the reaction cyclo[CCHCHCHCH]* → CHCHCHCCH* on Co/Si-terminated CoSi2(110) was studied in rev-vdW-DF2 (remark: the saddle is mainly another motion than the bond's breaking), where its d(C–C) at the saddle point for the bond being cleaved equals 3.06 Å, its imaginary frequency of the transition state (magnitude, rigid slab) equals 177 cm-1, its net adsorbate charge at the transition state from Bader analysis equals -2.44 e and its ZPE correction to E_a,fwd equals -0.14 eV.
the reaction Ir(C2H4)2(acac)* → Ir(C2H4)2* + acac* on Ir(111) precovered with 15.5 Zn per nm² (1.61 nm² cell, acac: acetylacetonate) was studied in harmonic transition-state theory on RPBE//rev-vdW-DF2 (remark: the barrier may be far too high, as the path may not begin at the reactant's lowest pose; the saddle is mainly another motion than the bond's breaking; may be too fast, as any rise to the separated fragments isn't counted), where its base-10 logarithm of the reactive sticking coefficient at 300 °C equals -25.6.
An N atom (in C6H18N3Sn; bonded to 2 C and Sn) of the adsorbed product of the step Sn(NMe2)4 → Sn(NMe2)3* + NMe2* on unfunctionalized (10-10) face of ZnO in the wurtzite structure (θ = 0.75 nm⁻²) was studied in PBEsol ΔSCF on r2SCAN+rVV10 geometries (remark: its lab check passed, but had no case like this; the product may have lower forms), where its N 1s core ionization energy (relative to the vacuum level of the surface with no adsorbate, calibrated using one experimental peak) equals 403.51 eV.
Within LDA + Landauer transport, Mn at the Σ13 (431)[-111] symmetric tilt grain boundary in bcc Mo (substituting for Mo, 3.95 solute atoms per nm²) (remark: the same calculation in r2SCAN missed its lab check on pure metals' clean boundaries; what a magnetic solute adds depends strongly on the functional; the functionals differ on the solute's moment; may not be converged) is found to have an impurity-induced excess boundary resistance (resistance × area) of 0.049 fΩ m², an ASR (area-specific resistance) of 0.806 fΩ m², a mean electron reflectivity of 50.0 % and a Landauer–Büttiker conductance per unit area of 0.6201 ×10¹⁵ S/m².
one Ar atom on free-standing 1H-MoSe2 monolayer doped with one O on an upper-face Se site was studied in RPBE-D3(0) on r2SCAN+rVV10 geometries (remark: r2SCAN+rVV10 missed its lab check on the few such cases measured; bonds of the sheet break open; new bonds form within the sheet; partly strain, at r2SCAN+rVV10's lattice constant), where its ΔE_TS for permeation (vs. free gas) equals 8.85 eV.
Within PBEsol on r2SCAN geometries, an extra Be atom in amorphous Ni50Ta50 (relaxed from the largest voids, mean over sites) (remark: not checked against measurements; a learned potential made the glass) is found to have a solution energy referenced to bulk Be of -0.11 eV and an insertion energy at the transition state of the easiest hop, with respect to bulk Be of 1.13 eV.
Mg_Ni-V_Ni in Ni (Fm-3m) (in the lowest-energy configuration along its migration path) was studied in DFT (PBEsol), where its local magnetic moment on the solute atom equals 0.0 Bohr magnetons and its defect-induced magnetic moment change ΔM equals -2.3 Bohr magnetons.
Within r2SCAN with HSE06 band edges, Pd_i in fluorite CeO2 (remark: a lower state may be missing; less sure for a partly filled d or f shell; r2SCAN misplaces the host's 4f levels; an unsure finite-size correction; a charge may not be stable; the host's gap may be too narrow) is found to have an E(+4/+3) - E_VBM of 1.17 eV and an E_CBM - E(+4/+3) of 2.46 eV.
An O atom (bonded to 1 In and 2 Ga; 2.61 Å from the defect) at an O vacancy holding one H (charge +1; as H on metal; the missing O was bonded to 1 In and 3 Ga; nearest metals Ga at 1.9 Å, Ga at 1.9 Å, Ga at 2.4 Å, In at 2.7 Å and Ga at 3.2 Å) in amorphous In-Ga oxide (In:Ga = 1:2) was studied in r2SCAN meta-GGA (remark: not checked against measurements; a learned potential made the glass; without the cell's charged background, about 0.2 eV higher per unit of positive charge; with the core hole its sign may differ), where its ΔE_B(O 1s, initial state) with respect to the pristine-film O average equals 0.58 eV and its ΔE_B(O 1s, initial state) with respect to the same site in the defect-free cell equals 0.42 eV.
The recoil ejection of WH from the surface of initially bare W(110), then modified (added H: 3.5 per nm²) (kick along the outward normal to the group WH as a whole with ligands that it shared with its neighbours, which has 10 W-W and 2 H-W bonds to the surface and whose W lies 1.06 Å below the highest atom, 0.85 nm² cell at 0 K) was studied in RPBE on r2SCAN geometries (remark: the same calculation in r2SCAN missed its lab check on differences between elements' cohesive energies), where its unrelaxed removal energy of neutral WH (all atoms fixed) equals 10.13 eV.
cyclo-CCCH2CHCCHCH2CH adsorbed on Pt(111) was studied in rev-vdW-DF2, where its minimum bond length from adsorbed-species carbon to surface platinum equals 2.00 Å and its maximum C–C bond distance in the adsorbate equals 1.53 Å.
The V_Si–F complex in molybdenum silicide MoSi2 (I4/mmm) was studied in PBEsol on rescaled r2SCAN geometries (remark: not checked against measurements), where its base-10 logarithm of the number of vacancies per host atom needed to bind half of the fluorine atoms at 100 °C equals -57.8, its base-10 logarithm of the number of vacancies per host atom needed to bind half of the fluorine atoms at 400 °C equals -32.1 and its base-10 logarithm of the number of vacancies per host atom needed to bind half of the fluorine atoms at 800 °C equals -20.2.
Si–C bond scission in Si(OH)3-CH3, a molecular model of low-k organosilicate glass, via acidic hydrolysis with H3O⁺ in water (no further explicit waters, etchant at 1 mol/L, direct path with no adduct) was studied in r2SCAN-D4/SMD//B3LYP-D4 (remark: this method missed its lab check; the change with temperature is unreliable; a structure keeps a stray imaginary mode; with so few waters the barrier may be far off), where its decadic logarithm of the Eyring–Polanyi rate per bond in s⁻¹ at 80 °C with etchant at 1 mol dm⁻³ equals -4.6 and its decadic logarithm of the Eyring–Polanyi rate per bond in s⁻¹ at 160 °C with etchant at 1 mol dm⁻³ equals -1.7.
An O atom (neighbours Ga at 1.81 Å (which has 4 O), Zn at 2.06 Å (5 O), In at 2.23 Å (6 O), In at 2.31 Å (6 O); 2.72 Å from the defect) at an O vacancy (charge +2; the missing O was bonded to 1 In, 2 Ga and 1 Zn; nearest metals Zn at 2.4 Å, Ga at 2.5 Å, In at 2.8 Å, Ga at 2.9 Å and Ga at 3.5 Å) in non-crystalline In–Ga–Zn oxide with [In]:[Ga]:[Zn] = 3:2:1 was studied in r2SCAN meta-GGA (remark: such values missed their lab check; a learned potential made the glass), where its ¹⁷O C_Q equals 2.60 MHz and its η_Q equals 0.49.
Within G0W0@ωB97X-D3(BJ)//ωB97X-D3(BJ), gaseous ZrCl3(hmds) (name: (bis(trimethylsilyl)amido)trichlorozirconium) (remark: not checked against measurements) is found to have a negative of the energy of occupied level 1 relative to vacuum, counted from the highest, degenerate levels grouped of 9.8 eV, a negative of the energy of occupied level 2 relative to vacuum, counted from the highest, degenerate levels grouped of 10.7 eV, a negative of the energy of occupied level 3 relative to vacuum, counted from the highest, degenerate levels grouped of 11.1 eV, a negative of the energy of occupied level 4 relative to vacuum, counted from the highest, degenerate levels grouped of 11.2 eV, a negative of the energy of occupied level 5 relative to vacuum, counted from the highest, degenerate levels grouped of 11.4 eV and a negative of the energy of occupied level 6 relative to vacuum, counted from the highest, degenerate levels grouped of 11.6 eV.
CH2OH adsorbed on the Ru(0001) surface with 2.5 preadsorbed acetylacetonate ligands per nm² (1.59 nm² cell, acac: acetylacetonate) was studied in RPBE//rev-vdW-DF2 (remark: the same calculation in rev-vdW-DF2 missed its lab check on clean surfaces; the clean surface's cell may differ in width), where its shift in adsorption energy vs. the clean surface (positive if weaker) equals -0.01 eV.